| Crystal | System | Theory | Remark | Result |
|---|---|---|---|---|
| polar orthorhombic (Pca21) Hf0.5Zr0.5O2 with Ti on 12.5% of the cation sites | (111) film at +2% biaxial strain, one quasi-random Hf14Zr14Ti4O64 cell, uniform polarization reversal through the tetragonal structure | r2SCAN | not checked against measurements | ferroelectric switching energy barrier 33.7 meV per formula unit; E_reversed − E_initial (dopants fixed in place) 12.5 meV per formula unit; P_s = ΔP/2 along the c axis 37.1 μC/cm² |
| polar orthorhombic (Pca21) Hf0.5Zr0.5O2 with Y on 6.25% of the cation sites and H on 3.12% of the anion sites | stress-free, one quasi-random Hf15Zr15Y2O62H2 cell, uniform polarization reversal with the polar and spacer layers swapping roles | HSE06 on r2SCAN+rVV10 geometries | not checked against measurements; the band's highest image may be no saddle; may be too low, as this method's own top may lie elsewhere; another path to the same state is lower | ferroelectric switching energy barrier 46.4 meV per formula unit |
| HfO₂:Y (Pca2₁, 6.25% cation-site substitution, 1.56% of O sites vacant for charge balance) | (001)-oriented film at -1% epitaxial strain, biaxial, one Hf₃₀Y₂O₆₃ special quasirandom structure, uniform switching through the Pbcm phase, oxygen ions passing through the cation planes | LDA | not checked against measurements | ferroelectric switching energy barrier 156.4 meV per formula unit; E_reversed − E_initial (dopants fixed in place) 2.5 meV per formula unit; P_s = ΔP/2 along the c axis 67.1 μC/cm² |
| Hf₀.₅Zr₀.₅O₂:Eu (Pca2₁, 6.25% cation-site substitution, 1.56% of O sites vacant for charge balance) | zero external stress, single Hf₁₅Zr₁₅Eu₂O₆₃ SQS cell, concerted ferroelectric switching by O migration across the cation layers via Pbcm | PBEsol | not checked against measurements | ferroelectric switching energy barrier 143.2 meV per formula unit; E_reversed − E_initial (dopants fixed in place) 3.9 meV per formula unit; P_s = ΔP/2 along the c axis 66.1 μC/cm² |
| polar orthorhombic (Pca21) Hf0.5Zr0.5O2 with Er on 6.25% of the cation sites and compensating vacancies on 1.56% of the O sites | (111) film at -2% biaxial strain, one quasi-random Hf15Zr15Er2O63 cell, uniform polarization reversal with the polar and spacer layers swapping roles | r2SCAN+rVV10 | not checked against measurements | ferroelectric switching energy barrier 44.7 meV per formula unit; E_reversed − E_initial (dopants fixed in place) 18.0 meV per formula unit; P_s = ΔP/2 along the c axis 52.9 μC/cm²; P_s along the film normal 31.5 μC/cm² |
| Zn and Ti co-doped wurtzite AlN (16.7% and 16.7% of cation sites, respectively) | (0001)-oriented film at -3% epitaxial strain, biaxial, one Al₃₂Zn₈Ti₈N₄₈ special quasirandom structure, uniform switching through the hexagonal layered (h-BN-type) phase | r2SCAN | not checked against measurements | ferroelectric switching energy barrier 564.0 meV per formula unit; E_reversed − E_initial (dopants fixed in place) -1.9 meV per formula unit; P_s = ΔP/2 along the c axis 143.3 μC/cm² |
| ZrO₂:Ga (Pca2₁, 6.25% cation-site substitution, 1.56% of O sites vacant for charge balance) | (111)-oriented film at 0% epitaxial strain, biaxial, one Zr₃₀Ga₂O₆₃ special quasirandom structure, uniform switching through the Pbcm phase, oxygen ions passing through the cation planes | r2SCAN | not checked against measurements | ferroelectric switching energy barrier 140.5 meV per formula unit; E_reversed − E_initial (dopants fixed in place) 9.4 meV per formula unit; P_s = ΔP/2 along the c axis 73.1 μC/cm² |
| Sn-doped wurtzite ZnO with Sn on 2.08% of cation sites and charge-compensating vacancies on 2.08% of cation sites | fully relaxed, one Zn₄₆SnO₄₈ SQS, lowest unconstrained polarization switching pathway found for 48 f.u. | LDA | not checked against measurements | ferroelectric switching energy barrier 55.8 meV per formula unit |
| polar Pca2₁ phase of Hf₀.₅Zr₀.₅O₂ with 12.5 cat.% Ce | (111) film, equibiaxial strain -2%, one SQS realization (Hf₁₄Zr₁₄Ce₄O₆₄), lowest unconstrained path found for polarization switching in 32 f.u. | r2SCAN+rVV10 | not checked against measurements | ferroelectric switching energy barrier 17.4 meV per formula unit |
| Hf₀.₅Zr₀.₅O₂:Sc (Pca2₁, 12.5% cation-site substitution, 3.12% of O sites vacant for charge balance) | (111)-oriented film at +2% epitaxial strain, biaxial, one Hf₁₄Zr₁₄Sc₄O₆₂ special quasirandom structure, uniform switching through the t-phase | r2SCAN | not checked against measurements; the polar phase is strongly distorted | ferroelectric switching energy barrier 13.8 meV per formula unit; E_reversed − E_initial (dopants fixed in place) 3.9 meV per formula unit; P_s = ΔP/2 along the c axis 33.0 μC/cm² |
| polar orthorhombic (Pca21) Hf0.5Zr0.5O2 with Mg on 6.25% of the cation sites and compensating vacancies on 3.12% of the O sites | (111) film at +2% biaxial strain, one quasi-random Hf15Zr15Mg2O62 cell, lowest unconstrained path found for polarization reversal in 32 formula units | r2SCAN+rVV10 | not checked against measurements | ferroelectric switching energy barrier 13.6 meV per formula unit |
| wurtzite GaN with Mg on 16.7% of the cation sites and Si on 16.7% of the cation sites | (0001) film at -2% biaxial strain, one quasi-random Ga32Mg8Si8N48 cell, uniform polarization reversal through the layered hexagonal structure | LDA | not checked against measurements | ferroelectric switching energy barrier 619.7 meV per formula unit; E_reversed − E_initial (dopants fixed in place) 2.4 meV per formula unit; P_s = ΔP/2 along the c axis 145.6 μC/cm² |
| HfO₂:Gd (Pca2₁, 6.25% cation-site substitution, 1.56% of O sites vacant for charge balance) | (111)-oriented film at +2% epitaxial strain, biaxial, one Hf₃₀Gd₂O₆₃ special quasirandom structure, uniform switching through the t-phase | r2SCAN | not checked against measurements; the tetragonal structure is no minimum here, so the path may pass by others | ferroelectric switching energy barrier 52.5 meV per formula unit; E_reversed − E_initial (dopants fixed in place) 18.3 meV per formula unit; P_s = ΔP/2 along the c axis 41.2 μC/cm² |
| polar o-Hf₀.₅Zr₀.₅O₂ co-doped on the cation sublattice with Ge (6.25%) and Ce (6.25%) | fully relaxed at zero stress, one Hf₁₄Zr₁₄Ge₂Ce₂O₆₄ special quasirandom structure, uniform switching path that exchanges the polar and spacer layers | r2SCAN | not checked against measurements; another path to the same state is lower | ferroelectric switching energy barrier 31.2 meV per formula unit |
| Hf₀.₅Zr₀.₅O₂:Sr (Pca2₁, 3.12% cation-site substitution, 1.56% of O sites vacant for charge balance) | film orientation (111), biaxial strain -1%, one Zr₁₆Hf₁₅SrO₆₃ SQS, switching path: uniform, polar ↔ spacer layer swap | r2SCAN+rVV10 | not checked against measurements | ferroelectric switching energy barrier 56.9 meV per formula unit; E_reversed − E_initial (dopants fixed in place) 26.2 meV per formula unit; P_s = ΔP/2 along the c axis 50.6 μC/cm²; P_s along the film normal 29.8 μC/cm² |
| polar orthorhombic (Pca2_1) ZrO₂, Mg on 3.12% of cation sites, compensating O vacancies on 1.56% of O sites, uncompensated O vacancies on 1.56% of O sites | fully relaxed, one Zr₃₁MgO₆₂ SQS, lowest unconstrained polarization switching pathway found for 32 f.u. | LDA | not checked against measurements; may be too high; a path that begins at a vacancy wasn't tried | ferroelectric switching energy barrier 29.8 meV per formula unit |